{"formula": "free-standing porous graphene (ten atoms of two edge-sharing hexagons removed, all 8 rim atoms singly H-terminated) with one H2O molecule on it", "case": "in its physisorption well", "xc": "r2SCAN+rVV10", "vertical distance from the center of mass (COM) to the sheet's midplane [angstrom]": 1.35, "in-plane c.m. offset from the middle of the defect [angstrom]": 0.02, "angle between the line from the molecule's O to the mean of its H and the normal that points away from the sheet [degrees]": 2, "Bader net charge Q_mol on the molecule [e]": 0.00, "shortest interatomic distance between the molecule's oxygen and the sheet's hydrogen [angstrom]": 2.54, "shortest distance from the molecule's H to the sheet's H [Å]": 2.49}
{"formula": "rock salt GaN with Lu on 4.17% of the cation sites", "case": "stress-free, one quasi-random Ga46Lu2N48 cell", "xc": "PBEsol", "remark": "not checked against measurements", "lattice parameter a [angstrom]": 4.247}
{"formula": "alpha-quartz SiO2", "sg": "P3221", "case": "P on O's site, charge 0, spin 1/2, about C1 symmetry, nucleus: Si with 3 O at 1.61 to 1.62 Å and 1 P at 2.17 Å, 2.17 Å from the atom with the most spin, mean of 2 alike", "xc": "PBEsol on HSE06 geometries", "remark": "the isotropic part lacks core polarization", "isotropic ²⁹Si hyperfine parameter A_iso [MHz]": 29.5, "anisotropic part b of the silicon-29 hyperfine interaction (where A∥ = a + 2b) [MHz]": -1.04}
{"formula": "electron-attachment-induced cleavage of vapor-phase CHF2CHF2 into neutral CHF2CF2 and the atomic hydrogen anion", "case": "parent molecule: 1,1,2,2-tetrafluoroethane", "xc": "r2SCAN-D4//ωB97X-D3(BJ)", "remark": "not checked against measurements", "E_th (thermochemical, 0 K) [eV]": 3.45}
{"formula": "β-silicon nitride", "case": "Rh interstitial defect, net spin 1 μB at charge 0 and 0 μB at charge -1", "xc": "DD-r2SCAN", "remark": "the carrier changes its orbital on the way; such barriers missed their lab check, and real ones can be far lower", "classical electron trapping barrier from configuration-coordinate potential energy curves, defect charge 0 before capture [eV]": 0.56, "Marcus-theory energy barrier to electron capture, initial charge 0 [eV]": 0.27}
{"formula": "amorphous mixed oxide of indium, gallium and zinc in the atomic proportions 4:1:1", "case": "O atom (bonded to 3 In; to 4 In without the defect; 1.87 Å from the defect) at an O vacancy (charge +2; the missing O was bonded to 2 In and 1 Ga; nearest metals In at 2.1 Å, In at 2.2 Å, Ga at 2.2 Å, In at 3.2 Å and In at 3.9 Å)", "xc": "LAK on r2SCAN geometries", "remark": "such values missed their lab check; a learned potential made the glass", "¹⁷O quadrupole coupling constant (C_Q) [MHz]": 5.90}
{"formula": "gaseous HOCO", "case": "name: hydroxyformyl radical", "xc": "ωB97X-D3(BJ)", "harmonic wave number ν̃ of vibration 1 of 6 in order of increasing energy [cm-1]": 586, "harmonic wave number ν̃ of vibration 2 of 6 in order of increasing energy [cm-1]": 607, "harmonic wave number ν̃ of vibration 3 of 6 in order of increasing energy [cm-1]": 1098, "harmonic wave number ν̃ of vibration 4 of 6 in order of increasing energy [cm-1]": 1310, "harmonic wave number ν̃ of vibration 5 of 6 in order of increasing energy [cm-1]": 1898, "harmonic wave number ν̃ of vibration 6 of 6 in order of increasing energy [cm-1]": 3671}
{"formula": "hydroxylated w-ZnO(0001) with 5.6 bridging OH nm⁻²", "case": "reaction MoO2Cl2 → MoO2Cl* + Cl*, 1.08 nm² cell, gas at 10 Pa", "xc": "transition-state theory on HSE06-D3(BJ)//r2SCAN+rVV10", "remark": "r2SCAN+rVV10 missed its lab check on sticking probabilities; a higher saddle may lie on the way; a lower path may exist; includes a rearrangement of the surface; other bonds change too; the polar slab has an unscreened field", "Arrhenius activation energy for reaction from the adsorbed state (250 °C) [eV]": 0.21, "log10 of the surface reaction rate constant relative to the adsorbed state, k in s⁻¹, T = 250 °C": 10.6, "log10 of the forward turnover frequency in s⁻¹ at 250 °C, neglecting the reverse reaction": 4.2}
{"formula": "Mo(CO)6(ads) on Si-terminated t-MoSi2(112) (Cl precoverage = 2.4 nm⁻²)", "case": "1.65 nm² cell", "xc": "rev-vdW-DF2", "remark": "this method missed its lab check on clean surfaces", "adsorption energy (negative values indicate binding) [eV]": -0.51}
{"formula": "HI adsorption on Ni-terminated δ-Ni2Si(100), axes ordered b < a < c", "xc": "RPBE//rev-vdW-DF2", "remark": "the same calculation in rev-vdW-DF2 missed its lab check", "adsorption energy (negative values indicate binding) [eV]": -0.33}
{"formula": "the aqueous cleavage of the Si-C bond of SiF3-CH3 (a cluster model of a low-k organosilicate) by acid hydrolysis with H3O⁺", "case": "no further explicit waters, etchant at 1 mol/L, direct path with no adduct", "xc": "DLPNO-CCSD(T)/CBS//B3LYP-D4 plus ωB97M-V/SMD solvation", "remark": "this method missed its lab check; with so few waters the separated reactants lie too high, so the etchant seems too reactive", "activation free energy at 25 °C (largest rise from the reactants or any earlier minimum) [kJ/mol]": 199.8, "log10 of the Eyring rate constant per bond (s⁻¹) at 25 °C and 1 M etchant": -22.2}
{"formula": "intermediate in the aqueous cleavage of the B-O bond of B(OH)2-OSi(OH)3 (a cluster model of borosilicate glass) by F⁻", "case": "3 further explicit waters, etchant at 1 mol/L, associative path; at this point: adduct", "xc": "ωB97M-V/SMD//B3LYP-D4", "Wiberg bond index (WBI) for the B-O bond to the departing group": 0.79, "net atomic charge of the boron centre from intrinsic atomic orbitals [e]": 0.94, "q_IAO(leaving O) [e]": -0.92, "B–F Wiberg index for the newly created bond": 0.68}